Calculated properties

amorphous In-Ga-Zn oxide (In:Ga:Zn = 1:1:2), O atom (neighbours In at 2.07 Å (which has 3 O), In at 2.08 Å (6 O), In at 2.13 Å (6 O); 3.4 Å from the defect) at an O vacancy holding one H (charge 0; as H on metal; the missing O was bonded to 3 In and 1 Zn; nearest metals Zn at 1.9 Å, In at 2.2 Å, In at 2.8 Å, In at 3.4 Å and Zn at 3.8 Å) by r²SCAN (remark: not checked against measurements; a learned potential made the glass; this form is never the stable one in HSE06) => A_iso(¹⁷O) -61.4 MHz, smallest-magnitude principal value of the ¹⁷O hyperfine tensor -43.7 MHz, intermediate-magnitude principal component of the oxygen-17 hyperfine interaction -44.3 MHz, largest-magnitude principal value of the ¹⁷O hyperfine tensor -96.1 MHz
amorphous gallium zinc oxide with an atomic Ga:Zn ratio of 5:1, O atom (neighbours Ga at 1.90 Å (which has 3 O), Ga at 1.91 Å (4 O), Ga at 1.92 Å (4 O); 3.18 Å from the defect) at an O vacancy holding one H (charge 0; as H on metal; the missing O was bonded to 3 Ga; nearest metals Ga at 1.7 Å, Ga at 1.8 Å, Ga at 2.4 Å, Ga at 3.4 Å and Ga at 3.7 Å) by HSE06 on r²SCAN geometries (remark: not checked against measurements; a learned potential made the glass; this form is never the stable one in HSE06) => A_iso(¹⁷O) -47.6 MHz, smallest-magnitude principal value of the ¹⁷O hyperfine tensor -37.6 MHz, intermediate-magnitude principal component of the oxygen-17 hyperfine interaction -37.9 MHz, largest-magnitude principal value of the ¹⁷O hyperfine tensor -67.2 MHz
amorphous indium gallium oxide with an atomic In:Ga ratio of 3:1, O atom (neighbours In at 2.09 Å (which has 4 O), In at 2.10 Å (5 O), In at 2.27 Å (6 O), In at 2.52 Å (6 O); 2.82 Å from the defect) at an O vacancy (charge +1; the missing O was bonded to 4 In; nearest metals In at 2.0 Å, In at 2.3 Å, In at 2.6 Å, In at 3.4 Å and In at 3.9 Å) by r²SCAN (remark: not checked against measurements; a learned potential made the glass; it may ionize in a larger cell; this form is never the stable one in HSE06) => A_iso(¹⁷O) -52.6 MHz, smallest-magnitude principal value of the ¹⁷O hyperfine tensor -43.8 MHz, intermediate-magnitude principal component of the oxygen-17 hyperfine interaction -44.7 MHz, largest-magnitude principal value of the ¹⁷O hyperfine tensor -69.4 MHz
amorphous mixed oxide of indium, gallium and zinc in the atomic proportions 2:3:1, O atom (neighbours Ga at 1.90 Å (which has 5 O), Ga at 1.94 Å (5 O), Ga at 1.98 Å (5 O), Zn at 2.15 Å (5 O); 2.46 Å from the defect) at interstitial H (charge 0; as H on metal; nearest metals Zn at 1.8 Å, Ga at 2.6 Å, Ga at 2.7 Å, Ga at 2.9 Å and Zn at 3.1 Å) by r²SCAN (remark: a learned potential made the glass; this form is never the stable one in HSE06) => A_iso(¹⁷O) -37.7 MHz, smallest-magnitude principal value of the ¹⁷O hyperfine tensor -23.3 MHz, intermediate-magnitude principal component of the oxygen-17 hyperfine interaction -23.4 MHz, largest-magnitude principal value of the ¹⁷O hyperfine tensor -66.5 MHz
amorphous Ga-Zn oxide (Ga:Zn = 1:1), O atom (neighbours Ga at 1.87 Å (which has 4 O), Ga at 1.96 Å (3 O), Zn at 2.05 Å (4 O), Zn at 2.08 Å (4 O); 2.88 Å from the defect) at an O vacancy (charge +1; the missing O was bonded to 1 Ga and 2 Zn; nearest metals Ga at 1.7 Å, Zn at 2.0 Å, Zn at 2.1 Å, Zn at 2.9 Å and Zn at 3.8 Å) by HSE06 on r²SCAN geometries (remark: not checked against measurements; a learned potential made the glass; this form is never the stable one in HSE06) => A_iso(¹⁷O) -36.7 MHz, smallest-magnitude principal value of the ¹⁷O hyperfine tensor -28.6 MHz, intermediate-magnitude principal component of the oxygen-17 hyperfine interaction -28.6 MHz, largest-magnitude principal value of the ¹⁷O hyperfine tensor -53.0 MHz
amorphous-phase Ga2O3, O atom (neighbours Ga at 1.82 Å (which has 3 O), Ga at 1.87 Å (4 O), Ga at 1.99 Å (5 O); 3.69 Å from the defect) at interstitial H (charge 0; as a hydroxyl; nearest metals Ga at 2.2 Å, Ga at 2.6 Å, Ga at 2.7 Å, Ga at 2.7 Å and Ga at 2.7 Å) by r²SCAN (remark: not checked against measurements; a learned potential made the glass; this form is never the stable one in HSE06) => A_iso(¹⁷O) -65.8 MHz, smallest-magnitude principal value of the ¹⁷O hyperfine tensor -54.8 MHz, intermediate-magnitude principal component of the oxygen-17 hyperfine interaction -55.2 MHz, largest-magnitude principal value of the ¹⁷O hyperfine tensor -87.3 MHz
a-InGaZnO4 (low density, 4.75 g/cc), O atom (neighbours Zn at 1.89 Å (which has 3 O), Zn at 1.96 Å (4 O), In at 2.08 Å (3 O); 4.04 Å from the defect) at an O vacancy (charge +1; the missing O was bonded to 2 In and 1 Zn; nearest metals In at 2.1 Å, Zn at 2.5 Å, In at 2.5 Å, Ga at 3.1 Å and Ga at 3.6 Å) by r²SCAN (remark: not checked against measurements; a learned potential made the glass; this form is never the stable one in HSE06) => A_iso(¹⁷O) -53.9 MHz, smallest-magnitude principal value of the ¹⁷O hyperfine tensor -42.3 MHz, intermediate-magnitude principal component of the oxygen-17 hyperfine interaction -42.4 MHz, largest-magnitude principal value of the ¹⁷O hyperfine tensor -76.9 MHz
amorphous mixed oxide of indium, gallium and zinc in the atomic proportions 1:2:1, O atom (neighbours Ga at 1.85 Å (which has 4 O), Zn at 1.94 Å (5 O), In at 2.10 Å (6 O); H at 2.10 Å; 2.1 Å from the defect) at interstitial H (charge 0; as unbonded H; nearest metals Zn at 2.3 Å, Ga at 2.5 Å, Zn at 2.7 Å, Ga at 2.7 Å and In at 2.7 Å) by LAK on r²SCAN geometries (remark: a learned potential made the glass; this form is never the stable one in HSE06) => A_iso(¹⁷O) -76.0 MHz, smallest-magnitude principal value of the ¹⁷O hyperfine tensor -57.0 MHz, intermediate-magnitude principal component of the oxygen-17 hyperfine interaction -57.0 MHz, largest-magnitude principal value of the ¹⁷O hyperfine tensor -115 MHz
amorphous indium zinc oxide with an atomic In:Zn ratio of 2:1, O atom (neighbours Zn at 1.91 Å (which has 5 O), Zn at 1.94 Å (4 O), In at 2.15 Å (4 O); 2.87 Å from the defect) at an O vacancy (charge +1; the missing O was bonded to 3 In; nearest metals In at 1.5 Å, In at 1.9 Å, In at 3.4 Å, Zn at 3.5 Å and In at 3.5 Å) by HSE06 on r²SCAN geometries (remark: not checked against measurements; a learned potential made the glass; it may ionize in a larger cell; this form is never the stable one in HSE06) => A_iso(¹⁷O) -44.6 MHz, smallest-magnitude principal value of the ¹⁷O hyperfine tensor -33.3 MHz, intermediate-magnitude principal component of the oxygen-17 hyperfine interaction -33.7 MHz, largest-magnitude principal value of the ¹⁷O hyperfine tensor -66.9 MHz
amorphous mixed oxide of indium, gallium and zinc in the atomic proportions 2:1:3, O atom (neighbours Ga at 1.80 Å (which has 3 O), Zn at 1.97 Å (4 O), In at 2.12 Å (6 O); 2.76 Å from the defect) at an O vacancy holding one H (charge 0; as H on metal; the missing O was bonded to 2 In, 1 Ga and 1 Zn; nearest metals Zn at 2.1 Å, In at 2.2 Å, In at 2.2 Å, Ga at 2.2 Å and Zn at 3.4 Å) by LAK on r²SCAN geometries (remark: not checked against measurements; a learned potential made the glass; this form is never the stable one in HSE06) => A_iso(¹⁷O) -14.2 MHz, smallest-magnitude principal value of the ¹⁷O hyperfine tensor -5.2 MHz, intermediate-magnitude principal component of the oxygen-17 hyperfine interaction -5.5 MHz, largest-magnitude principal value of the ¹⁷O hyperfine tensor -32.0 MHz
amorphous gallium zinc oxide with an atomic Ga:Zn ratio of 1:2, O atom (neighbours Ga at 1.81 Å (which has 4 O), Zn at 1.86 Å (2 O), Zn at 1.96 Å (4 O); 5.73 Å from the defect) at an O vacancy holding one H (charge 0; as H on metal; the missing O was bonded to 1 Ga and 2 Zn; nearest metals Ga at 1.8 Å, Zn at 1.9 Å, Zn at 2.1 Å, Zn at 3.0 Å and Ga at 3.4 Å) by HSE06 on r²SCAN geometries (remark: not checked against measurements; a learned potential made the glass; this form is never the stable one in HSE06) => A_iso(¹⁷O) -40.6 MHz, smallest-magnitude principal value of the ¹⁷O hyperfine tensor -31.1 MHz, intermediate-magnitude principal component of the oxygen-17 hyperfine interaction -31.5 MHz, largest-magnitude principal value of the ¹⁷O hyperfine tensor -59.1 MHz
amorphous gallium zinc oxide with an atomic Ga:Zn ratio of 2:1, O atom (neighbours Ga at 1.82 Å (which has 3 O), Zn at 1.96 Å (4 O), Zn at 2.15 Å (4 O), Zn at 2.26 Å (4 O); 2.37 Å from the defect) at an O vacancy (charge +1; the missing O was bonded to 2 Ga and 1 Zn; nearest metals Ga at 1.7 Å, Ga at 1.8 Å, Zn at 2.2 Å, Zn at 3.0 Å and Ga at 3.0 Å) by HSE06 on r²SCAN geometries (remark: not checked against measurements; a learned potential made the glass; this form is never the stable one in HSE06) => A_iso(¹⁷O) -38.0 MHz, smallest-magnitude principal value of the ¹⁷O hyperfine tensor -27.3 MHz, intermediate-magnitude principal component of the oxygen-17 hyperfine interaction -27.7 MHz, largest-magnitude principal value of the ¹⁷O hyperfine tensor -58.8 MHz
amorphous In-Zn oxide (In:Zn = 1:1), O atom (neighbours Zn at 1.97 Å (which has 4 O), Zn at 2.04 Å (4 O), Zn at 2.07 Å (4 O), In at 2.12 Å (4 O); 3.04 Å from the defect) at an O vacancy (charge +1; the missing O was bonded to 4 In; nearest metals In at 2.1 Å, In at 2.3 Å, In at 2.4 Å, In at 2.4 Å and Zn at 3.3 Å) by LAK on r²SCAN geometries (remark: not checked against measurements; a learned potential made the glass; it may ionize in a larger cell; this form is never the stable one in HSE06) => A_iso(¹⁷O) -53.9 MHz, smallest-magnitude principal value of the ¹⁷O hyperfine tensor -44.4 MHz, intermediate-magnitude principal component of the oxygen-17 hyperfine interaction -44.8 MHz, largest-magnitude principal value of the ¹⁷O hyperfine tensor -72.4 MHz
amorphous indium zinc oxide with an atomic In:Zn ratio of 1:5, O atom (neighbours Zn at 1.97 Å (which has 4 O), Zn at 1.97 Å (4 O), Zn at 1.98 Å (4 O), Zn at 2.02 Å (4 O); 2.38 Å from the defect) at interstitial H (charge 0; as H on metal; nearest metals Zn at 1.7 Å, Zn at 1.7 Å, Zn at 2.6 Å, Zn at 2.8 Å and Zn at 2.9 Å) by HSE06 on r²SCAN geometries (remark: a learned potential made the glass; this form is never the stable one in HSE06) => A_iso(¹⁷O) -45.5 MHz, smallest-magnitude principal value of the ¹⁷O hyperfine tensor -23.7 MHz, intermediate-magnitude principal component of the oxygen-17 hyperfine interaction -23.9 MHz, largest-magnitude principal value of the ¹⁷O hyperfine tensor -88.9 MHz
amorphous gallium zinc oxide with an atomic Ga:Zn ratio of 1:5, O atom (neighbours Zn at 1.98 Å (which has 4 O), Zn at 1.99 Å (4 O), Zn at 2.13 Å (4 O), Zn at 2.15 Å (4 O); H at 2.27 Å; 2.27 Å from the defect) at interstitial H (charge 0; as H on metal; nearest metals Zn at 1.7 Å, Zn at 1.8 Å, Zn at 2.4 Å, Zn at 2.7 Å and Zn at 3.4 Å) by LAK on r²SCAN geometries (remark: a learned potential made the glass; the structure isn't a minimum in HSE06; this form is never the stable one in HSE06) => A_iso(¹⁷O) -43.1 MHz, smallest-magnitude principal value of the ¹⁷O hyperfine tensor -21.8 MHz, intermediate-magnitude principal component of the oxygen-17 hyperfine interaction -22.0 MHz, largest-magnitude principal value of the ¹⁷O hyperfine tensor -85.7 MHz
amorphous mixed oxide of indium, gallium and zinc in the atomic proportions 1:3:6, O atom (neighbours Ga at 1.86 Å (which has 3 O), Ga at 1.90 Å (4 O), Zn at 2.15 Å (5 O), Zn at 2.22 Å (4 O); 2.67 Å from the defect) at an O vacancy (charge +1; the missing O was bonded to 1 In, 1 Ga and 2 Zn; nearest metals Ga at 1.9 Å, Zn at 2.0 Å, Zn at 2.3 Å, In at 2.8 Å and Ga at 3.5 Å) by r²SCAN (remark: not checked against measurements; a learned potential made the glass; this form is never the stable one in HSE06) => A_iso(¹⁷O) -68.6 MHz, smallest-magnitude principal value of the ¹⁷O hyperfine tensor -54.3 MHz, intermediate-magnitude principal component of the oxygen-17 hyperfine interaction -54.6 MHz, largest-magnitude principal value of the ¹⁷O hyperfine tensor -97.0 MHz
amorphous In-Ga-Zn oxide (In:Ga:Zn = 5:1:3), O atom (neighbours Zn at 1.89 Å (which has 4 O), In at 2.05 Å (5 O), In at 2.13 Å (5 O); 2.7 Å from the defect) at an O vacancy (charge +1; the missing O was bonded to 3 In and 1 Zn; nearest metals Zn at 1.8 Å, In at 2.2 Å, In at 2.3 Å, In at 2.5 Å and In at 3.6 Å) by r²SCAN (remark: not checked against measurements; a learned potential made the glass; it may ionize in a larger cell; this form is never the stable one in HSE06) => A_iso(¹⁷O) -33.7 MHz, smallest-magnitude principal value of the ¹⁷O hyperfine tensor -28.5 MHz, intermediate-magnitude principal component of the oxygen-17 hyperfine interaction -28.8 MHz, largest-magnitude principal value of the ¹⁷O hyperfine tensor -43.7 MHz
amorphous indium gallium oxide with an atomic In:Ga ratio of 1:1, O atom (neighbours Ga at 1.92 Å (which has 5 O), In at 2.12 Å (5 O), In at 2.21 Å (6 O), In at 2.44 Å (4 O); 2.79 Å from the defect) at an O vacancy (charge +1; the missing O was bonded to 2 In and 1 Ga; nearest metals In at 2.1 Å, In at 2.3 Å, Ga at 3.3 Å, In at 3.4 Å and In at 3.6 Å) by r²SCAN (remark: not checked against measurements; a learned potential made the glass; it may ionize in a larger cell; this form is never the stable one in HSE06) => A_iso(¹⁷O) -140 MHz, smallest-magnitude principal value of the ¹⁷O hyperfine tensor -131 MHz, intermediate-magnitude principal component of the oxygen-17 hyperfine interaction -132 MHz, largest-magnitude principal value of the ¹⁷O hyperfine tensor -156 MHz
amorphous indium gallium oxide with an atomic In:Ga ratio of 2:1, O atom (neighbours In at 2.10 Å (which has 5 O), In at 2.12 Å (3 O), In at 2.21 Å (5 O), In at 2.37 Å (5 O); 4.89 Å from the defect) at an O vacancy holding one H (charge 0; as H on metal; the missing O was bonded to 2 In and 1 Ga; nearest metals Ga at 1.9 Å, In at 2.2 Å, In at 2.3 Å, In at 3.4 Å and In at 3.5 Å) by HSE06 on r²SCAN geometries (remark: not checked against measurements; a learned potential made the glass; this form is never the stable one in HSE06) => A_iso(¹⁷O) -72.0 MHz, smallest-magnitude principal value of the ¹⁷O hyperfine tensor -57.0 MHz, intermediate-magnitude principal component of the oxygen-17 hyperfine interaction -57.0 MHz, largest-magnitude principal value of the ¹⁷O hyperfine tensor -101 MHz
amorphous In-Ga-Zn oxide (In:Ga:Zn = 1:4:1), O atom (neighbours Ga at 1.82 Å (which has 4 O), Ga at 1.85 Å (3 O), Zn at 1.89 Å (4 O); 2.93 Å from the defect) at an O vacancy (charge +1; the missing O was bonded to 1 In and 2 Ga; nearest metals Ga at 1.7 Å, Ga at 2.2 Å, In at 2.5 Å, Ga at 3.1 Å and Ga at 3.4 Å) by r²SCAN (remark: not checked against measurements; a learned potential made the glass; this form is never the stable one in HSE06) => A_iso(¹⁷O) -49.4 MHz, smallest-magnitude principal value of the ¹⁷O hyperfine tensor -36.5 MHz, intermediate-magnitude principal component of the oxygen-17 hyperfine interaction -37.1 MHz, largest-magnitude principal value of the ¹⁷O hyperfine tensor -74.5 MHz
amorphous In-Ga-Zn oxide (In:Ga:Zn = 3:1:2), O atom (neighbours Ga at 1.85 Å (which has 3 O), Zn at 1.99 Å (4 O), In at 2.22 Å (6 O); 2.9 Å from the defect) at an O vacancy holding one H (charge 0; as H on metal; the missing O was bonded to 3 In and 1 Ga; nearest metals Zn at 1.7 Å, Ga at 1.8 Å, In at 2.5 Å, Zn at 2.9 Å and Zn at 3.5 Å) by r²SCAN (remark: not checked against measurements; a learned potential made the glass; this form is never the stable one in HSE06) => A_iso(¹⁷O) -51.6 MHz, smallest-magnitude principal value of the ¹⁷O hyperfine tensor -40.9 MHz, intermediate-magnitude principal component of the oxygen-17 hyperfine interaction -41.2 MHz, largest-magnitude principal value of the ¹⁷O hyperfine tensor -72.8 MHz
amorphous mixed oxide of indium, gallium and zinc in the atomic proportions 4:1:1, O atom (neighbours In at 2.11 Å (which has 5 O), In at 2.15 Å (5 O), In at 2.19 Å (6 O); 2.65 Å from the defect) at an O vacancy holding one H (charge 0; as H on metal; the missing O was bonded to 3 In and 1 Zn; nearest metals In at 1.9 Å, Ga at 1.9 Å, In at 2.5 Å, In at 3.0 Å and Zn at 3.0 Å) by LAK on r²SCAN geometries (remark: not checked against measurements; a learned potential made the glass; the structure isn't a minimum in HSE06; it may ionize in a larger cell; this form is never the stable one in HSE06) => A_iso(¹⁷O) -37.2 MHz, smallest-magnitude principal value of the ¹⁷O hyperfine tensor -24.1 MHz, intermediate-magnitude principal component of the oxygen-17 hyperfine interaction -24.3 MHz, largest-magnitude principal value of the ¹⁷O hyperfine tensor -63.1 MHz
amorphous indium zinc oxide with an atomic In:Zn ratio of 1:2, O atom (neighbours Zn at 1.94 Å (which has 4 O), Zn at 1.95 Å (4 O), Zn at 2.02 Å (4 O), In at 2.30 Å (4 O); 3.5 Å from the defect) at an O vacancy (charge +1; the missing O was bonded to 1 In and 3 Zn; nearest metals In at 2.2 Å, Zn at 2.4 Å, Zn at 2.5 Å, Zn at 2.6 Å and Zn at 3.3 Å) by LAK on r²SCAN geometries (remark: not checked against measurements; a learned potential made the glass; the structure isn't a minimum in HSE06; it may ionize in a larger cell; this form is never the stable one in HSE06) => A_iso(¹⁷O) -66.8 MHz, smallest-magnitude principal value of the ¹⁷O hyperfine tensor -55.0 MHz, intermediate-magnitude principal component of the oxygen-17 hyperfine interaction -55.1 MHz, largest-magnitude principal value of the ¹⁷O hyperfine tensor -90.3 MHz
amorphous indium gallium oxide with an atomic In:Ga ratio of 1:5, O atom (neighbours Ga at 1.89 Å (which has 5 O), Ga at 1.96 Å (4 O), Ga at 2.02 Å (4 O), In at 2.58 Å (5 O); H at 2.29 Å; 1.7 Å from the defect) at an O vacancy holding one H (charge 0; as H on metal; the missing O was bonded to 3 Ga; nearest metals Ga at 1.7 Å, Ga at 1.8 Å, Ga at 2.2 Å, Ga at 3.4 Å and Ga at 3.5 Å) by HSE06 on r²SCAN geometries (remark: not checked against measurements; a learned potential made the glass; it may ionize in a larger cell; this form is never the stable one in HSE06) => A_iso(¹⁷O) -135 MHz, smallest-magnitude principal value of the ¹⁷O hyperfine tensor -117 MHz, intermediate-magnitude principal component of the oxygen-17 hyperfine interaction -118 MHz, largest-magnitude principal value of the ¹⁷O hyperfine tensor -168 MHz